Computed values

[r²SCAN+U+rVV10] nickel dioxide (space group P6_3/mmc, No. 194): exfoliation energy = 14.4 meV/Å², exfoliation energy = 32 meV/atom, exfoliation energy from a better stacking = 22.6 meV/Å², layer ionisation energy = 9.15 eV
[HSE06 hybrid DFT] Lu6Ge4O17 (space group P2/c), Cl on O's site, site 4g at 0.49 0.42 0.61: transition level above valence band (+1/-1) = 4.30 eV, transition level below conduction band (+1/-1) = 1.08 eV
[r²SCAN with HSE06 band edges] γ-Si3N4 (space group Fd-3m), B on Si's site, site 8a at 0.12 0.12 0.12: unpaired electrons (charge +1) = 0.00, unpaired electrons (charge 0) = 1, unpaired electrons (charge -1) = 0.00
[HSE06 hybrid DFT] Ca2FSb(110) surface (space group Cmce, No. 64), Sb-terminated, with Ca beneath, from the bulk band edges: ionization potential = 3.69 eV
[r²SCAN+rVV10] AlAs3In2 (space group I-4m2, No. 119), neutral As vacancy (V_As), Wyckoff 2c, x = 0, y = 0.5, z = 0.25, arsenic-rich: unrelaxed formation energy = 3.25 eV
[r2SCAN meta-GGA] LaNb7O12 (space group P2_1/c, No. 14), self-trapped electron (remark: no self-trapped carrier was found): trapping energy = 0.00 eV
[HSE06 hybrid DFT] bulk 2H-molybdenum disulphide (space group P6_3/mmc, No. 194), F hopping between interstitial positions, -1 charge state (remark: r2SCAN's barrier changed by -0.11 eV from the smaller supercell to the larger, so it may not be converged in the cell's size): migration barrier (within the (0 0 1) plane) = 1.09 eV
[r²SCAN+rVV10] chromyl fluoride(10-1) surface (space group P2_1/c, No. 14), O-terminated, with F beneath, from the bulk band edges: electron affinity = 6.32 eV
[HSE06 hybrid DFT] CaAl12O19 (space group P63mc), (10-10) surface, ending in Ca (out of CaAl6O2) over O, half a plane of O, Al6O2 (out of CaAl6O2) and 2 O, from the bulk band edges: electron affinity = 0.79 eV
[r²SCAN+rVV10 with HSE06 band edges] Ba3InSe4Br (space group I4/mcm), Se on Br's site: zero phonon line (electron capture at charge 0) = 2.41 eV, relaxation energy (electron capture at charge 0) = 0.61 eV, mean phonon energy (electron capture at charge 0) = 12 meV, lower bound on the Huang Rhys factor (electron capture at charge 0) = 49.7, classical barrier to nonradiative capture (electron capture at charge 0) = 1.34 eV, emission peak if radiative (electron capture at charge 0) = 1.80 eV
[r2SCAN meta-GGA] B4La2Rh5(001) surface (space group Fmmm, No. 69), terminated by a half layer of Rh, with La beneath: surface energy = 2.07 J/m²
[r²SCAN with HSE06 band edges] Na2BeSiO4 (space group P21/c), interstitial O: emission width at 300 K (hole capture at charge -1) = 0.89 eV
[r2SCAN meta-GGA] KBi2CuS4 (space group Cmc21), (110) surface, ending in S over Bi: tensile surface stress averaged over directions = 0.0 N/m
[r2SCAN meta-GGA] AlBiS2(20-1) surface (space group C2/c, No. 15), terminated by a half layer of Bi, with S beneath: mean surface energy = 0.39 J/m², mean tensile surface stress averaged over directions = 1.2 N/m
[r2SCAN meta-GGA] AlF3 (space group Cmcm), (110) surface, ending in half a plane of Al2F2 over 4 F, from the bulk band edges: electron affinity = 2.82 eV
[r2SCAN meta-GGA] Hf0.75Ti2.25Ni20B6 (space group Fm-3m, No. 225), random alloy: volume = 9.9 Å³ per atom
[HSE06 hybrid DFT] AlBa2LaSe5(100) surface (space group Cmc2_1, No. 36), AlBa2LaSe5-terminated, with AlBa2LaSe5 beneath, from the bulk band edges: ionization potential = 5.24 eV
[r2SCAN meta-GGA] FeSi-type RhSn(100) surface, RhSn-terminated, with Sn beneath: surface energy = 1.10 J/m²
[HSE06 hybrid DFT] Sr3ZnPdO6 (space group R-3c), Zn on Pd's site (remark: further charges may be stable): transition level above valence band (0/-1) = 0.99 eV, transition level below conduction band (0/-1) = 2.83 eV, transition level above valence band (-1/-2) = 1.37 eV, transition level below conduction band (-1/-2) = 2.45 eV
[r²SCAN with HSE06 band edges] cubic double perovskite strontium aluminum niobate, Sr-site Li (Li_Sr): unpaired electrons (charge +1) = 0.00, unpaired electrons (charge 0) = 1, unpaired electrons (charge -1) = 0.00
[HSE06 hybrid DFT] EuKNaNbO5(101) surface (space group P4/nmm, No. 129), terminated by a half layer of Na, with 2 O beneath, from the bulk band edges: electron affinity = 1.95 eV
[r²SCAN with HSE06 band edges] α-dibismuth trimolybdenum dodecaoxide, Mo-site Nb (Nb_Mo), Wyckoff 4e, x = 0.42, y = 0.65, z = 0.11 (remark: further charges may be stable): unpaired electrons (charge +2) = 1, unpaired electrons (charge -1) = 0.00
[r²SCAN+rVV10] titanium diselenide (space group R-3m, No. 166): layer work function = 5.46 eV, layer thickness between outermost nuclei = 3.04 Å, layer strain when freed = 0.0 %, layer spacing in the crystal = 6.69 Å, shortest contact between layers = 3.65 Å
[r2SCAN meta-GGA] m-hafnia, Hf-site Sn neighboring Hf-site Sr (Sn_Hf–Sr_Hf) (remark: some electrons of Sn_Hf–Sr_Hf(-4) may be the host's own): transition level above valence band (-2/-4) = 4.19 eV
[r2SCAN meta-GGA] Cu3GaAl2Se6 (space group C2), (001) surface, ending in CuAlSe2 over CuAlSe2 and CuAlSe2, from the bulk band edges: electron affinity = 4.14 eV
[r²SCAN+rVV10] C13H10CdFNO5(001) surface (space group P-1, No. 2), H-terminated, with CHF, 2 C and 2 C beneath, from the bulk band edges: electron affinity = 2.72 eV
[r2SCAN meta-GGA] O6Ti2W(10-11) surface (space group P-31m, No. 162), O-terminated, with O and Ti beneath: surface energy = 1.16 J/m²
[r²SCAN+rVV10] CuAu-type In0.5Ga0.5As(001) surface, terminated by a half layer of Ga, with As beneath: surface energy = 0.90 J/m²
[r²SCAN with HSE06 band edges] ordered Ga0.5Al0.5P (space group P-4m2, No. 115), Al vacancy (V_Al) (remark: further charges may be stable): zero phonon line (hole capture at charge 0) = 1.50 eV, relaxation energy (hole capture at charge 0) = 0.31 eV, mean phonon energy (hole capture at charge 0) = 30 meV, lower bound on the Huang Rhys factor (hole capture at charge 0) = 10.5, classical barrier to nonradiative capture (hole capture at charge 0) = 1.12 eV, emission peak if radiative (hole capture at charge 0) = 1.19 eV
[r2SCAN meta-GGA] hexagonal RuScSi(10-10) surface, Sc-terminated, with Si beneath: outer atoms move out from slab middle (Sc) = -0.10 Å
[r2SCAN meta-GGA] Hg-1212 (Hg-1212), (103) surface plane, O-terminated, with O and Ba beneath: work function = 3.67 eV
[r²SCAN with HSE06 band edges] Al3BC3 (space group P6_3cm, No. 185), C vacancy (V_C), on the 6c site with fractional coordinates (0.33, 0, 0.02) (remark: further charges may be stable): zero phonon line (hole capture at charge +1) = 1.30 eV, relaxation energy (hole capture at charge +1) = 0.31 eV, mean phonon energy (hole capture at charge +1) = 78 meV, lower bound on the Huang Rhys factor (hole capture at charge +1) = 4.0, classical barrier to nonradiative capture (hole capture at charge +1) = 0.80 eV, emission peak if radiative (hole capture at charge +1) = 0.99 eV